First-principles data

Ge(111)-H surface, reaction SiCl2(g) + H* → SiHCl2* (insertion in a surface bond) at a surface Ge atom, 1.25 nm² cell; ωB97M-V//r2SCAN+rVV10 (remark: not checked against measurements); reactant adsorption energy (negative if bound) -0.32 eV; product energy referenced to the separated reactants -1.90 eV
a-SiO2 with 4.1 F/nm², etch step (*O)SiF3 + CF3(g) → *OCF3 + SiF3(g) (CF3• breaking the last Si-O back bond, from the O side; once the site has reacted with 1 HF), at a site where one Si atom starts bonded to F at 1.56, F at 1.56, F at 1.57, O at 1.60 Å, 1.45 nm² cell; HSE06-D3(BJ)//r2SCAN+rVV10 (remark: not checked against measurements; one patch of a glass that a learned potential made; one site of one small amorphous model; the surface is metastable, as it has a lower form); reactant adsorption energy before reaction (negative means binding) -0.09 eV; reaction energy from the separated reactants to the separated products 1.49 eV; reaction energy from the separated reactants to the adsorbed products, before desorption 1.65 eV
clean (0001)-oriented surface of La2O3 in the hexagonal phase, ligand transfer O* + SF4 → O-SF3* + F*, which hands F to a top La atom (originally bonded to 6 O), 1.20 nm² cell; r2SCAN+rVV10 (remark: not checked against measurements); reactant adsorption energy before reaction (negative means binding) -1.49 eV; energy of reaction, separated reactants to product -1.88 eV; reaction energy relative to the separated reactants, at the most favorable site found -2.95 eV
adsorbate-free GaSb(110), etch step CH2F2(g) → CH2F (on 1 Sb) + F (on 1 Ga) (CH2F2 breaking its C-F bond), 1.58 nm² cell; r2SCAN+rVV10 (remark: not checked against measurements); E_ads of the reactant (negative if bound) -0.33 eV; relative energy of the product (separated reactants = 0) -0.76 eV
β-phase Si3N4(0001) with mixed surface termination, 6.0 NH2 plus 6.0 NH per nm², etch step (*N)2(*NH)SiF + HBr(g) → (*N)2SiBrF···*NH2 (HBr adding across the Si-N back bond (to *NH)), 1.50 nm² cell; ωB97M-V//r2SCAN+rVV10 (remark: not checked against measurements; a proton is already shared or passed in the adsorbed state); reactant adsorption energy before reaction (negative means binding) -1.14 eV
otherwise bare InN(10-10), reaction H2(g) + C2H5* → H* + C2H6(g) (exchange with a surface group; the molecule's H atom bonds to the surface group's C atom, and the rest of the molecule stays on the surface) at a surface In atom, a neighbouring N bears H, 1.61 nm² cell; HSE06-D3(BJ)//r2SCAN+rVV10 (remark: not checked against measurements); reactant adsorption energy (negative if bound) -0.18 eV; reaction energy from separated reactants to separated products 0.21 eV; reaction energy from separated reactants to adsorbed products, before desorption -0.23 eV; E_des of the gaseous product 0.43 eV
Cu(111) surface, no adsorbates or surface termination groups, reaction MoF6 → MoF5* + F* (dissociative adsorption), 0.88 nm² cell; RPBE//r2SCAN+rVV10 (remark: not checked against measurements); reactant adsorption energy (negative if bound) 0.02 eV
(2×1) Si(100) with one hydrogen atom chemisorbed on each atom of the surface dimers, etch step (*Si)2(*SiH)Si(NH2) + HCl(g) → (*Si)2SiCl(NH2) + *SiH2 (HCl breaking the Si-Si dimer bond), 1.18 nm² cell; RPBE//r2SCAN+rVV10 (remark: not checked against measurements; a proton is already shared or passed in the adsorbed state); E_ads of the reactant (negative if bound) -0.04 eV
clean Sc2O3(111) surface of the bixbyite phase, ligand transfer O* + SOCl2 → O-SOCl* + Cl*, which hands Cl to a top Sc atom (originally bonded to 5 O), 1.67 nm² cell; HSE06-D3(BJ)//r2SCAN+rVV10 (remark: not checked against measurements); reactant adsorption energy before reaction (negative means binding) -1.10 eV
bare Cu2O(111), reaction AlMe3 → AlMe2* + Me* (dissociative adsorption), 1.24 nm² cell; r2SCAN+rVV10 (remark: not checked against measurements; includes a rearrangement of the surface; the reference surface relaxed to a lower form); E_ads before reaction (negative = bound) -2.44 eV
hydroxylated monoclinic HfO2(-111) with 2.3×10¹⁴ cm⁻² terminal and 2.3×10¹⁴ cm⁻² bridging OH groups, reaction O-H* + Sb(OEt)3 → O-Sb(OEt)2* + EtOH (first ligand exchange), 1.31 nm² cell; r2SCAN+rVV10 (remark: not checked against measurements; other bonds change too); reactant adsorption energy (negative if bound) -2.50 eV; reaction energy from separated reactants to separated products -1.14 eV; reaction energy from separated reactants to adsorbed products, before desorption -2.25 eV; E_des of the gaseous product 1.11 eV
adsorbate-free InAs(110), etch step CF3I(g) → CF3 (on 1 In) + I (on 1 As) (CF3I breaking its C-I bond), 1.57 nm² cell; rev-vdW-DF2//r2SCAN+rVV10 (remark: not checked against measurements); reactant adsorption energy before reaction (negative means binding) -0.54 eV; energy of reaction, separated reactants to product -0.59 eV
GaF3(01-12) at its fivefold site, ligand transfer F* + SiHCl(CH3)2 → H* + SiFCl(CH3)2, which hands H to a top Ga atom (originally bonded to 5 F), 2.01 nm² cell; ωB97M-V//r2SCAN+rVV10 (remark: not checked against measurements); reactant adsorption energy before reaction (negative means binding) -1.10 eV; reaction energy from the separated reactants to the separated products -0.12 eV; reaction energy from the separated reactants to the adsorbed products, before desorption -1.00 eV; desorption energy (E_des) of the gas-phase product 0.88 eV
bare MgO(100), ligand transfer O* + BBr3 → O-BBr2* + Br*, which hands Br to a top Mg atom (originally bonded to 5 O), 1.41 nm² cell; r2SCAN+rVV10 (remark: not checked against measurements); reactant adsorption energy before reaction (negative means binding) -2.38 eV
LiF(100), ligand transfer F* + AlF(CH3)2 → CH3* + AlF2(CH3), which hands CH3 to a top Li atom (originally bonded to 5 F), 1.18 nm² cell; rev-vdW-DF2//r2SCAN+rVV10 (remark: not checked against measurements); reactant adsorption energy before reaction (negative means binding) -1.30 eV; reaction energy from the separated reactants to the separated products 1.62 eV
GaN(0001) with 0.75 ML F (relative to top-layer Ga), ligand transfer F* + SiHCl(CH3)2 → Cl* + SiHF(CH3)2, which hands Cl to a top Ga atom (originally bonded to 3 N and 3 F), 1.40 nm² cell; rev-vdW-DF2//r2SCAN+rVV10 (remark: not checked against measurements; the polar slab has an unscreened field); reactant adsorption energy before reaction (negative means binding) -1.19 eV; reaction energy from the separated reactants to the adsorbed products, before desorption -1.59 eV; reaction energy from the separated reactants to the separated products, in the surface's lowest form found -0.83 eV
hydroxylated wurtzite ZnO(0001), with 5.6 bridging OH per nm², reaction O-ZnEt* + O → O-ZnO* + Et (ligand's substitution by a radical; following O-H* + ZnEt2 → O-ZnEt* + C2H6; the grafted Zn is bonded to one O and one OH of the surface), 1.08 nm² cell; RPBE//r2SCAN+rVV10 (remark: not checked against measurements; charge probably enters the slab's conduction band, so it's sensitive to the k-mesh and method; its electronic state is in doubt; the polar slab has an unscreened field; the surface has already gained unpaired spins); reactant adsorption energy (negative if bound) -1.72 eV
hydroxylated TiO2 (anatase) (001), 4.7 terminal OH/nm^2, reaction O-H* + TiI4 → O-TiI3* + HI (first ligand exchange), 1.28 nm² cell; rev-vdW-DF2//r2SCAN+rVV10 (remark: not checked against measurements; other bonds change too); reactant adsorption energy (negative if bound) -0.73 eV
hydrogen-covered Si0.25Ge0.75 (001) surface with 2×1 periodicity, apart from the reaction site, with in-plane lattice constrained to silicon (ε = −3.0%), reaction Ge2H6(g) → GeH3* + GeH3* (dissociative adsorption) at the two atoms of one dimer (bare Si and bare Si), 2.36 nm² cell; rev-vdW-DF2//r2SCAN+rVV10 (remark: not checked against measurements; one random arrangement of the alloy); reactant adsorption energy (negative if bound) -0.50 eV; product energy referenced to the separated reactants -2.34 eV
bare W(110), reaction SiCl4 → SiCl3* + Cl* (dissociative adsorption), 1.13 nm² cell; r2SCAN+rVV10 (remark: not checked against measurements); reactant adsorption energy (negative if bound) -0.73 eV; reaction energy relative to the separated reactants, product at the best site found -3.55 eV
clean AlN(11-20) surface, reaction Si2H6(g) → SiH3* + SiH3* (dissociative adsorption; SiH3 goes to the N atom and SiH3 to the Al atom) at two bonded surface atoms (bare Al and bare N), 1.07 nm² cell; HSE06-D3(BJ)//r2SCAN+rVV10 (remark: not checked against measurements); E_ads before reaction (negative = bound) -2.02 eV; final-state energy referenced to the separated reactants -2.56 eV
fluorinated monoclinic ZrO2(-111), with 18.0 F per nm², ligand transfer F* + Si(CH3)3(NMe2) → NMe2* + SiF(CH3)3, which hands NMe2 to a top Zr atom (originally bonded to 5 F and 3 O), 1.33 nm² cell; r2SCAN+rVV10 (remark: not checked against measurements; the starting site has a lower form; the surface is metastable, as it has a lower form); reactant adsorption energy before reaction (negative means binding) -0.63 eV; reaction energy from the separated reactants to the separated products 0.02 eV; reaction energy from the separated reactants to the adsorbed products, before desorption -0.30 eV; desorption energy (E_des) of the gas-phase product 0.31 eV; reaction energy from the separated reactants to the separated products, in the surface's lowest form found -0.14 eV
hydroxylated α-Al2O3(0001) surface (15.3 bridging OH nm⁻²), reaction O-H* + CoCp(CO)2 → O-Co(CO)2* + CpH (first ligand exchange), 1.37 nm² cell; rev-vdW-DF2//r2SCAN+rVV10 (remark: not checked against measurements); reactant adsorption energy (negative if bound) -0.70 eV; reaction energy from separated reactants to adsorbed products, before desorption 1.70 eV
LaCl3(10-10), ligand transfer Cl* + Hhfac → hfac* + HCl, which hands hfac to a top La atom (originally bonded to 8 Cl), 1.96 nm² cell; HSE06-D3(BJ)//r2SCAN+rVV10 (remark: not checked against measurements); reactant adsorption energy before reaction (negative means binding) -0.90 eV; reaction energy from the separated reactants to the separated products -0.13 eV; reaction energy from the separated reactants to the adsorbed products, before desorption -0.42 eV; desorption energy (E_des) of the gas-phase product 0.29 eV